DFT results

## hexagonal La2O3 [P-3m1], W on La's site
DD-RSH-CAM results
ZPL (h⁺ capture at q = +2): 3.94 eV
relaxation energy E_rel (hole capture, initial charge +2): 1.30 eV
average phonon energy for hole capture in charge state +2: 69 meV
S (Huang–Rhys, lower bound) for h⁺ capture at q = +2: 18.7
classical activation energy for non-radiative capture of a hole by the defect with charge +2: 1.33 eV
photoluminescence peak energy for radiative recombination of a valence-band hole with the defect in charge state +2: 2.63 eV

## monoclinic hafnium oxide [P21/c, no. 14], aluminum substituting for hafnium (AlHf)
r2SCAN with HSE06 band edges + a polaron self-interaction correction results
remark: a charge may not be stable; this method missed its lab check on levels
ZPL position for electron capture by a center of charge 0: 4.53 eV
Franck-Condon shift d_FC for capture of an electron by a center of charge 0: 1.26 eV
mean phonon energy ħω for electron capture at q = 0: 50 meV
Huang–Rhys factor (lower bound) for electron capture in the 0 charge state: 25.2
classical barrier for nonradiative electron capture in the 0 charge state: 2.13 eV
PL band width W(300 K) for electron capture by the 0 state: 0.68 eV

## AlIn3As4 [P-43m, no. 215], iron substituting for indium (FeIn), ordered alloy
DD-RSH-CAM results
remark: this method missed its lab check on levels
ZPL position for electron capture by a center of charge 0: 0.76 eV
Franck-Condon shift d_FC for capture of an electron by a center of charge 0: 0.15 eV
mean phonon energy ħω for electron capture at q = 0: 28 meV
Huang–Rhys factor (lower bound) for electron capture in the 0 charge state: 5.2
classical barrier for nonradiative electron capture in the 0 charge state: 0.63 eV
emission peak energy for radiative electron capture in charge state 0: 0.61 eV

## 3C-SiC, Mn substituting for C
HSE06 hybrid DFT results
remark: this method missed its lab check on levels
ZPL (h⁺ capture at q = +1): 1.55 eV
relaxation energy E_rel (hole capture, initial charge +1): 0.70 eV
average phonon energy for hole capture in charge state +1: 51 meV
S (Huang–Rhys, lower bound) for h⁺ capture at q = +1: 13.6
classical activation energy for non-radiative capture of a hole by the defect with charge +1: 0.26 eV
photoluminescence peak energy for radiative recombination of a valence-band hole with the defect in charge state +1: 0.85 eV

## c-indium oxide, boron substituting for indium (BIn), Wyckoff 24d, CN = 6 (O), d_avg = 2.19 Å
r2SCAN with HSE06 band edges + a polaron self-interaction correction results
remark: a charge may not be stable
ZPL position for electron capture by a center of charge +1: 1.53 eV
Franck-Condon shift d_FC for capture of an electron by a center of charge +1: 0.86 eV
mean phonon energy ħω for electron capture at q = +1: 49 meV
Huang–Rhys factor (lower bound) for electron capture in the +1 charge state: 17.5
classical barrier for nonradiative electron capture in the +1 charge state: 0.13 eV
PL band width W(300 K) for electron capture by the +1 state: 0.56 eV

## alpha-aluminum fluoride, zirconium substituting for aluminum (ZrAl)
r2SCAN with HSE06 band edges results
remark: this method missed its lab check on levels
ZPL (h⁺ capture at q = 0): 7.56 eV
relaxation energy E_rel (hole capture, initial charge 0): 1.46 eV
average phonon energy for hole capture in charge state 0: 81 meV
S (Huang–Rhys, lower bound) for h⁺ capture at q = 0: 18.1
classical activation energy for non-radiative capture of a hole by the defect with charge 0: 6.40 eV
emission FWHM at 300 K for hole capture in charge state 0: 0.84 eV

## GeSi3 [P-4m2, no. 115], hydrogen at an interstitial site (H_i), ordered alloy
r2SCAN with HSE06 band edges results
remark: a lower state may be missing; this method missed its lab check on levels
ZPL position for electron capture by a center of charge 0: 0.63 eV
Franck-Condon shift d_FC for capture of an electron by a center of charge 0: 1.15 eV

## tungstenite (tungsten disulfide) [P63/mmc, no. 194], iron substituting for tungsten (FeW)
r2SCAN+rVV10 with HSE06 band edges results
remark: this method missed its lab check on levels
ZPL position for electron capture by a center of charge 0: 0.88 eV
Franck-Condon shift d_FC for capture of an electron by a center of charge 0: 0.13 eV
mean phonon energy ħω for electron capture at q = 0: 25 meV
Huang–Rhys factor (lower bound) for electron capture in the 0 charge state: 5.4
classical barrier for nonradiative electron capture in the 0 charge state: 1.04 eV
PL band width W(300 K) for electron capture by the 0 state: 0.20 eV

## disilicon dinitride oxide [Cmc21, no. 36], sulfur substituting for oxygen (SO)
HSE06 hybrid DFT results
ZPL position for electron capture by a center of charge +1: 6.34 eV
Franck-Condon shift d_FC for capture of an electron by a center of charge +1: 1.09 eV
mean phonon energy ħω for electron capture at q = +1: 68 meV
Huang–Rhys factor (lower bound) for electron capture in the +1 charge state: 16.0
classical barrier for nonradiative electron capture in the +1 charge state: 6.29 eV
emission peak energy for radiative electron capture in charge state +1: 5.25 eV

## YAG (Y3Al5O12) [Ia-3d], Ta on Y's site
DD-RSH-CAM results
ZPL (h⁺ capture at q = +1): 4.51 eV
relaxation energy E_rel (hole capture, initial charge +1): 1.07 eV
average phonon energy for hole capture in charge state +1: 80 meV
S (Huang–Rhys, lower bound) for h⁺ capture at q = +1: 13.4
classical activation energy for non-radiative capture of a hole by the defect with charge +1: 2.76 eV
photoluminescence peak energy for radiative recombination of a valence-band hole with the defect in charge state +1: 3.44 eV

## 2H-tungsten diselenide [P63/mmc, no. 194], ruthenium at an interstitial site (Ru_i)
HSE06 hybrid DFT results
remark: a lower state may be missing; this method missed its lab check on levels
ZPL position for electron capture by a center of charge +1: 0.89 eV
Franck-Condon shift d_FC for capture of an electron by a center of charge +1: 0.11 eV
mean phonon energy ħω for electron capture at q = +1: 24 meV
Huang–Rhys factor (lower bound) for electron capture in the +1 charge state: 4.4
classical barrier for nonradiative electron capture in the +1 charge state: 1.41 eV
emission peak energy for radiative electron capture in charge state +1: 0.78 eV

## rutile tin dioxide [P42/mnm, no. 136], calcium substituting for tin (CaSn)
DD-RSH-CAM results
ZPL (h⁺ capture at q = -1): 2.11 eV
relaxation energy E_rel (hole capture, initial charge -1): 1.25 eV
average phonon energy for hole capture in charge state -1: 51 meV
S (Huang–Rhys, lower bound) for h⁺ capture at q = -1: 24.3
classical activation energy for non-radiative capture of a hole by the defect with charge -1: 0.15 eV
photoluminescence peak energy for radiative recombination of a valence-band hole with the defect in charge state -1: 0.86 eV

## CuAu-ordered AlGaAs2 [P-4m2, no. 115], titanium at an interstitial site (Ti_i), ordered alloy
r2SCAN with HSE06 band edges results
remark: a lower state may be missing
ZPL position for electron capture by a center of charge +2: 1.29 eV
Franck-Condon shift d_FC for capture of an electron by a center of charge +2: 0.12 eV
mean phonon energy ħω for electron capture at q = +2: 29 meV
Huang–Rhys factor (lower bound) for electron capture in the +2 charge state: 4.1
classical barrier for nonradiative electron capture in the +2 charge state: 2.88 eV
PL band width W(300 K) for electron capture by the +2 state: 0.19 eV

## 3R-molybdenum disulfide, germanium substituting for molybdenum (GeMo)
DD-RSH-CAM results
ZPL position for electron capture by a center of charge -1: 0.73 eV
Franck-Condon shift d_FC for capture of an electron by a center of charge -1: 0.03 eV
emission peak energy for radiative electron capture in charge state -1: 0.70 eV
PL band width W(300 K) for electron capture by the -1 state: 0.10 eV

## Ta3N5 [Cmcm], Zn on Ta's site, on the 8f site with 6 N neighbours at a mean 2.09 Å
DD-RSH-CAM results
ZPL (h⁺ capture at q = 0): 1.23 eV
relaxation energy E_rel (hole capture, initial charge 0): 0.89 eV
average phonon energy for hole capture in charge state 0: 98 meV
classical activation energy for non-radiative capture of a hole by the defect with charge 0: 0.03 eV

## tetragonal lead titanate [P4mm, no. 99], tantalum substituting for titanium (TaTi)
r2SCAN with HSE06 band edges results
remark: this method missed its lab check on levels
ZPL (h⁺ capture at q = 0): 2.89 eV
relaxation energy E_rel (hole capture, initial charge 0): 0.56 eV
average phonon energy for hole capture in charge state 0: 79 meV
S (Huang–Rhys, lower bound) for h⁺ capture at q = 0: 7.0
classical activation energy for non-radiative capture of a hole by the defect with charge 0: 2.44 eV
emission FWHM at 300 K for hole capture in charge state 0: 0.52 eV

## 2H-molybdenum diselenide, sodium substituting for molybdenum (NaMo)
r2SCAN+rVV10 with HSE06 band edges results
ZPL (h⁺ capture at q = -2): 0.92 eV
relaxation energy E_rel (hole capture, initial charge -2): 0.03 eV
emission FWHM at 300 K for hole capture in charge state -2: 0.09 eV

## cubic yttrium oxide [Ia-3, no. 206], ruthenium substituting for yttrium (RuY), lattice site of multiplicity 8 and Wyckoff letter a, bonded to 6 O, bond lengths averaging 2.28 Å
HSE06 hybrid DFT results
ZPL (h⁺ capture at q = 0): 2.88 eV
relaxation energy E_rel (hole capture, initial charge 0): 0.98 eV
average phonon energy for hole capture in charge state 0: 65 meV
S (Huang–Rhys, lower bound) for h⁺ capture at q = 0: 15.0
classical activation energy for non-radiative capture of a hole by the defect with charge 0: 0.92 eV
photoluminescence peak energy for radiative recombination of a valence-band hole with the defect in charge state 0: 1.90 eV

## B-tantalum pentoxide, tungsten at an interstitial site (W_i)
DD-RSH-CAM results
remark: a lower state may be missing; an unsure finite-size correction; this method missed its lab check on levels
ZPL (h⁺ capture at q = +5): 3.09 eV
relaxation energy E_rel (hole capture, initial charge +5): 1.23 eV
average phonon energy for hole capture in charge state +5: 82 meV
S (Huang–Rhys, lower bound) for h⁺ capture at q = +5: 15.0
classical activation energy for non-radiative capture of a hole by the defect with charge +5: 0.70 eV
photoluminescence peak energy for radiative recombination of a valence-band hole with the defect in charge state +5: 1.86 eV

## rutile germanium dioxide [P42/mnm, no. 136], titanium substituting for germanium (TiGe)
DD-RSH-CAM results
remark: this method missed its lab check on levels
ZPL (h⁺ capture at q = -1): 4.28 eV
relaxation energy E_rel (hole capture, initial charge -1): 0.98 eV
average phonon energy for hole capture in charge state -1: 90 meV
S (Huang–Rhys, lower bound) for h⁺ capture at q = -1: 10.8
classical activation energy for non-radiative capture of a hole by the defect with charge -1: 2.78 eV
photoluminescence peak energy for radiative recombination of a valence-band hole with the defect in charge state -1: 3.30 eV

## zinc-blende aluminum phosphide [F-43m, no. 216], nitrogen at an interstitial site (N_i)
HSE06 hybrid DFT results
remark: a lower state may be missing; this method missed its lab check on levels
ZPL (h⁺ capture at q = -1): 1.61 eV
relaxation energy E_rel (hole capture, initial charge -1): 0.60 eV
average phonon energy for hole capture in charge state -1: 54 meV
S (Huang–Rhys, lower bound) for h⁺ capture at q = -1: 11.1
classical activation energy for non-radiative capture of a hole by the defect with charge -1: 0.42 eV
photoluminescence peak energy for radiative recombination of a valence-band hole with the defect in charge state -1: 1.01 eV

## zinc-blende cadmium sulfide [F-43m, no. 216], iron substituting for cadmium (FeCd)
DD-RSH-CAM results
remark: this method missed its lab check on levels
ZPL position for electron capture by a center of charge +1: 1.54 eV
Franck-Condon shift d_FC for capture of an electron by a center of charge +1: 0.44 eV
mean phonon energy ħω for electron capture at q = +1: 34 meV
Huang–Rhys factor (lower bound) for electron capture in the +1 charge state: 13.2
classical barrier for nonradiative electron capture in the +1 charge state: 0.68 eV
emission peak energy for radiative electron capture in charge state +1: 1.10 eV

## zinc-blende GeSi [F-43m], Ta on Ge's site
r2SCAN with HSE06 band edges results
ZPL (h⁺ capture at q = -1): 0.55 eV
relaxation energy E_rel (hole capture, initial charge -1): 0.08 eV
emission FWHM at 300 K for hole capture in charge state -1: 0.15 eV

## zirconia [P42/nmc, no. 137], chromium substituting for zirconium (CrZr)
r2SCAN with HSE06 band edges results
remark: this method missed its lab check on levels
ZPL position for electron capture by a center of charge 0: 3.03 eV
Franck-Condon shift d_FC for capture of an electron by a center of charge 0: 1.80 eV
mean phonon energy ħω for electron capture at q = 0: 54 meV
Huang–Rhys factor (lower bound) for electron capture in the 0 charge state: 33.6
classical barrier for nonradiative electron capture in the 0 charge state: 0.21 eV
PL band width W(300 K) for electron capture by the 0 state: 0.83 eV